Simulation summary

According to HSE06 on r2SCAN geometries, a Ga atom (bonded to 5 O; 3.97 Å from the defect) at an O vacancy holding two H (charge 0; as two H on metals; the missing O was bonded to 4 Ga; nearest metals Ga at 1.8 Å, Ga at 2.1 Å, Ga at 2.2 Å, Ga at 2.3 Å and Ga at 3.2 Å) in amorphous Ga2O3 (a-Ga2O3) (remark: such values missed their lab check; a learned potential made the glass) has a ⁷¹Ga quadrupole coupling constant (C_Q) of 15.4 MHz.
According to ωB97X-D3(BJ), the transition state of the gas-phase reaction MoCl5 + cyclo[NHSiH2NHSiH2] → Mo(cyclo[NSiH2NHSiH2])Cl4 + HCl (doublet path; second reactant: a molecular model of a silazane ring of two Si; surface modeled: silicon nitride) has an imag. freq. (abs. value) of 840 1/cm, a Hirshfeld fragment charge (first reactant) of -0.01 e and a net unpaired spin population on the atoms from the first reactant of 1.00.
According to TASK on r2SCAN+rVV10 geometries, a short-circuited Pd(001)/PbTiO3(001)/Pd(001) capacitor with a tetragonal P4mm film (17 cation planes thick, ending in TiO2, fcc Pd strained to fit the film, abrupt single-domain model) (remark: the same calculation in HSE06 missed its lab check; carriers spilled into the film in r2SCAN+rVV10, so barriers and fields reflect a pinned band edge, not the interface) has an electron SBH at the interface on the tail side of the polarization vector of 1.29 eV, a φ_Bn at the interface where P points from the film into the electrode of 0.04 eV, a hole barrier Φ_h at the interface with negative bound polarization charge of 1.22 eV and a depth of the valence-band maximum below the electrode Fermi level (P toward the interface) of 2.47 eV.
According to HSE06 on r2SCAN geometries, an O atom (bonded to 1 In, 1 Ga and 1 Zn at 1.84 to 2.08 Å) in amorphous InGaZnO4 (defect-free, quenched sample 7) (remark: such values missed their lab check; a learned potential made the glass) has a C_Q (e²qQ/h) of ¹⁷O of 4.10 MHz.
According to ωB97X-D3(BJ), the gas-phase silylation Rh(C2H4)2Cp + SiH4 → Rh(C2H4)2(SiH3) + CpH has an entropy of the singlet transition state for step 2 of 2 relative to the separated reactants at 298 K and 1 bar of -148.8 J/(mol K) and a zero-point correction to the barrier measured from the separated reactants for step 2 of 2 on the singlet pathway of -3.4 kJ mol⁻¹.
According to DD-PBE0 on HSE06 geometries, Al on Sn's site in rutile SnO2 (P42/mnm) (charge 0, spin 1/2, about C2v symmetry, nucleus: Sn with 6 O at 2.06 to 2.11 Å, 4.8 Å from the atom with the most spin) (remark: the isotropic part lacks core polarization) has an isotropic component of the tin-119 hyperfine tensor of 10.1 MHz and a ¹¹⁹Sn dipolar hyperfine coupling T (A∥ = a_iso + 2T) of 0.41 MHz.
At the ωB97M-V//r2SCAN+rVV10 level, tetrakis(dimethylamido)titanium adsorbed on NH2/NH-terminated amorphous Si3N4 (4.3 NH2/nm², 4.3 NH/nm²) (1.16 nm² cell) (remark: not checked against measurements; one patch of a glass that a learned potential made; the slab has a lower form) shows a molecular adsorption energy, E(surface + molecule) − E(surface) − E(molecule) of -1.00 eV.
According to DFT-PBEsol, rutile TiO2 with 2 La for Ti and 1 O vacancy in 8 formula units (lowest arrangement found, (110) film at 0% biaxial strain, space group P1) (remark: not checked against measurements; the rutile cell is partly reconstructed; for one orientation of the dopants) has a lowest zone-centre optical mode frequency (23-atom cell, LO–TO splitting neglected) of 86 1/cm and a highest optical phonon frequency at q = 0 (23-atom cell, no non-analytical correction) of 837 1/cm.